First-principles data

## Pt3TeS4Se, two-dimensional (2D) nanosheet
DFT-HSE06 results
remark: doubtful
ionization potential: 5.96 eV

## tetragonal WVGeSi3 (1 1 0) (P4mm), 9.0 Å film
DFT-HSE06 results
WF: 4.25 eV

## Li3CuCl4 (R3m)
DFT-HSE06 results
calculated band-gap energy: 3.66 eV

## Sr2PtPd3Ga4 (P-4m2), Si substituting for Ga (site 1 of 3), 1 in 16
r2SCAN+SOC results
remark: doubtful: it includes the strain energy of another functional's geometry
ΔE_sub: 0.13 eV

## orthorhombic HfCoSi (hafnium cobalt silicide) (Pnma), (0 1 0) surface, 5.7 Å film
DFT-HSE06 results
electronic DOS in a window of about ±0.2 eV centered on the Fermi energy: 0.390 states/eV per atom

## triclinic Cd2P2O7 (P-1), neutral O-site vacancy (V_{O}) (site 5 of 7), 44-atom cell
HSE12s+SOC results
calculated max. energy gap near E_F: 3.957 eV
calculated E_gap (HOMO-LUMO): 3.957 eV

## orthorhombic BaSrSi (barium strontium silicide) (Pnma)
MACE-MPA-0 (machine-learned potential) results
polycrystalline shear modulus in the Voigt-Reuss-Hill approximation: 13.97 GPa
E_Hill: 36.43 GPa
Poisson's ratio (Voigt–Reuss–Hill average): 0.304
polycrystalline P-wave velocity: 3.544 km/s
v_t (polycrystal): 1.881 km/s
Debye temperature from elastic constants: 190.5 K

## trigonal ZrNbTe4 (zirconium niobium telluride) (P-3m1), neutral Te on the Nb site (Te_{Nb}), 24-atom cell
PBEsol+DMFT results
maximum long-time d-shell magnetic moment in the paramagnetic phase: 0.475 μ_B
largest instantaneous d-shell moment m_inst: 1.820 μ_B

## skippenite (Bi2Se2Te) (R-3m), Ge-for-Se substitution (Ge_{Se}), 1 in 14
r2SCAN+D3(BJ) results
ΔE_sub: 2.26 eV

## tetragonal YScAs (yttrium scandium arsenide) (P4/nmm), (1 0 1) surface, 14.4 Å film
DFT-HSE06 results
remark: doubtful: it includes the strain energy of another functional's geometry
surface energy: 1.63 J m-2

## cubic Y4Ir7Ge6 (yttrium iridium germanide) (Im-3m), Sn-for-Ge substitution (Sn_{Ge}), 8.33% Sn
DFT-r2SCAN results
electronic DOS in a window of about ±0.4 eV centered on the Fermi energy: 0.344 states/eV per atom

## rhombohedral CaTiO3 (calcium titanium oxide) (R-3), neutral Ca on the Ti site (Ca_{Ti}), 40-atom cell, from the pure elements
DFT-r2SCAN results
ΔE_f: 6.78 eV

## orthorhombic Ta-Ru compound Ta2Ru (Cmcm), neutral Ru-site vacancy (V_{Ru}), 36-atom cell
DFT-PBEsol results
electronic DOS in a window of about ±0.4 eV centered on the Fermi energy: 0.743 states/eV per atom

## trigonal NbTa2CN2 (11-20) (P3m1), 5.9 Å film
DFT-PBEsol results
electronic DOS in a window of about ±0.2 eV centered on the Fermi energy: 0.580 states/eV per atom

## CaNi2Ga (P63/mmc), (10-10) surface, 3.5 Å film
vdW-DF3-opt1 results
WF: 3.29 eV

## hexagonal Co6SiGe2 (P-62m), As-for-Ge substitution (As_{Ge}), 1 in 6
PET-OMat-S (machine-learned potential) results
ΔE_sub: 0.14 eV

## monoclinic ordered SnS0.2Se0.8 (1 0 0) (C2/m), 12.1 Å film
HSE12 results
remark: doubtful: the cells may differ in a second way, such as a distortion that only some of them made, so their differences needn't come from the stated change
ionization potential: 5.15 eV

## ilmenite-type VCuO3 (R-3), In-for-Cu substitution (In_{Cu}), 1 in 8
DFT-r2SCAN results
calculated E_gap (HOMO-LUMO): 0.000 eV

## cubic PdTl2Cl6 (palladium thallium chloride) (Fm-3m), (1 1 0) surface, 13.7 Å film
HSE03 results
E_vac − E_CBM: 5.74 eV

## rhombohedral Sc-Ru-Zn-Ga compound Sc4RuZnGa2 (10-10) (R-3m), 4.0 Å film
DFT-HSE06 results
electronic DOS in a window of about ±0.2 eV centered on the Fermi energy: 0.617 states/eV per atom

## monoclinic Pd8Zn2Sb (palladium zinc antimonide) (C2/m)
DFT-HSE06 results
calculated band-gap energy: 0.00 eV

## tetragonal Co-Pt-Ni compound Co2PtNi (P4/mmm), neutral Co on the Ni site (Co_{Ni}), 32-atom cell
DFT-r2SCAN results
electronic DOS in a window of about ±0.4 eV centered on the Fermi energy: 0.824 states/eV per atom
spin polarization ratio near the Fermi energy: -66.86 %
total spin moment per cell: 42.11 μ_B
largest on-site spin moment: 2.094 μ_B

## delta-Ni2Al3 (P-3m1), Zr-for-Al substitution (Zr_{Al}) (6-fold site), 1 in 18
WC results
electronic DOS in a window of about ±0.4 eV centered on the Fermi energy: 0.311 states/eV per atom

## Ag2Al2STe3 (C2)
DSH results
calculated band-gap energy: 2.34 eV

## tetragonal Pt-Ag-Cu compound PtAgCu2 (1 0 0) (I4/mmm), 6.0 Å film
DFT-r2SCAN results
surface energy: 1.56 J m-2

## hexagonal Ce-Ni-Zn compound CeNiZn (P-62m)
DFT-HSE06 results
electronic DOS in a window of about ±0.4 eV centered on the Fermi energy: 0.788 states/eV per atom

## rhombohedral LaScSe2 (lanthanum scandium selenide) (R-3m), (11-20) surface, 7.9 Å film
DFT-r2SCAN results
electronic DOS in a window of about ±0.2 eV centered on the Fermi energy: 0.678 states/eV per atom

## Ta-Mo compound TaMo, (001)-cut slab, about 11 Å thick ({110} on the underlying cubic axes)
DFT-HSE06 results
WF: 4.89 eV

## trigonal SnPt4Se10 (tin platinum selenide) (P-3m1)
HSE12s results
electronic DOS in a window of about ±0.4 eV centered on the Fermi energy: 0.092 states/eV per atom

## rhombohedral Mg-Ir-Zn compound MgIr2Zn6 (11-20) (R-3m), 10.9 Å film
DFT-PBEsol results
electronic DOS in a window of about ±0.2 eV centered on the Fermi energy: 0.380 states/eV per atom

## OsTe2 (osmium telluride), (010)-cut slab, about 13 Å thick, with S for the outermost Te
DFT-PBEsol results
electronic DOS in a window of about ±0.2 eV centered on the Fermi energy: 0.444 states/eV per atom

## cubic Ba2AlTaO6 (barium aluminum tantalum oxide) (Fm-3m), neutral O-site vacancy (V_{O}), 40-atom cell, from the pure elements
DFT-r2SCAN results
ΔE_f: 7.01 eV